Calculated properties

Formula  Case  Theory  Remark  Result
hydrogen-terminated silicon (111) with one hydrogen atom on every surface atom  band of the antisymmetric C-H stretch of CH3 bonded to Si (6 modes per cell) at the reacting site after the step Si-H* + SiMe3(NMe2) → Si-SiMe3* + HNMe2, 1.2 nm² cell  DFT (PBEsol)  the product may have lower forms  mean length of the bonds involved in the stretch 1.103 Å
β-Si3N4(0001) with 6.0 NH2 and 6.0 NH per nm²  band of the symmetric N-H stretch of weakly hydrogen-bonded NH2 bonded to Si (4 modes per cell) at the reacting site before the step N-H* + Hf(MeCp)2Me(OMe) → N-Hf(MeCp)2(OMe)* + CH4, 1.5 nm² cell  r²SCAN+rVV10  -  mean length of the bonds involved in the stretch 1.011 Å; interatomic force constant along the bond axis, from the Cartesian Hessian 41.8 eV/Å²; H···N hydrogen bond distance 2.24 Å
amorphous SiO2 with 2.1 OSiMe3/nm² and 2.1 OH/nm²  band of the Si-O stretch of OH bonded to Si (mixed with the bend of OH bonded to Si; motion of the slab's own bonds; one mode per cell), 1.5 nm² cell  DFT (PBEsol)  one small patch, and a learned potential made the glass  mean length of the bonds involved in the stretch 1.633 Å
hydroxylated monoclinic HfO2(-111) with terminal and bridging OH densities of 2.3 and 2.3 nm⁻² respectively  band of the antisymmetric Hf-O stretch of O bonded to three Hf (mixed with the skeletal bend at Hf bonded to seven O; one mode per cell) at the reacting site after the step O-H* + HfI4 → O-HfI3* + HI, 1.3 nm² cell  rev-vdW-DF2  the product may have lower forms  mean length of the bonds involved in the stretch 2.000 Å
a-Al2O3 terminated by OH at an areal density of 7.2 nm⁻²  band of the symmetric Si-C stretch of CH3 bonded to Si (mixed with the motion of the slab's own bonds; rock of CH3 bonded to Si; one mode per cell) at the reacting site after the step O-H* + SiMe3(NMe2) → O-SiMe3* + HNMe2, 1.1 nm² cell  r²SCAN+rVV10  one small patch, and a learned potential made the glass; the product may have lower forms  mean length of the bonds involved in the stretch 1.873 Å; interatomic force constant along the bond axis, from the Cartesian Hessian 14.4 eV/Å²; relative contribution of the named vibration to the band 40 %
saturated AlN(10-10) with one Al–NH2 bond per topmost Al and one N–H bond per topmost N  band of the antisymmetric Mo-O stretch of O bonded to Mo (mixed with the twist of NH2 bonded to Al and Mo; one mode per cell) at the reacting site after the step N-H* + MoO2Cl2 → N-MoO2Cl* + HCl, 0.9 nm² cell  rev-vdW-DF2  the product may have lower forms  mean length of the bonds involved in the stretch 1.738 Å
TiN(111), with a full layer of NH in the places of the next N  band of the N-H stretch of NH bonded to three Ti (12 modes per cell), 0.9 nm² cell  r²SCAN+rVV10  an idealized termination  mean length of the bonds involved in the stretch 1.016 Å; interatomic force constant along the bond axis, from the Cartesian Hessian 41.5 eV/Å²